compound & space group & case & theory & remark & true stress σ at a tensile strain of 1% [GPa] & true stress σ at a tensile strain of 2.5% [GPa] & true stress σ at a tensile strain of 5% [GPa] & true stress σ at a tensile strain of 7.5% [GPa] & true stress σ at a tensile strain of 10% [GPa] & true stress σ at a tensile strain of 11.2% [GPa] \\
\hline
molybdenum (Mo) & Im-3m, cubic & ordered alloy formed by replacing 1 out of every 16 Mo atoms with Cr, neutral Mo15Cr supercell, space group Pm-3m, uniaxial tension along [100], transverse stresses relaxed & DFT (r2SCAN) & run without spin, though a magnetic state lies lower at the highest stress & 4.12 & 9.80 & 18.0 & 24.4 & 29.0 & 30.1 \\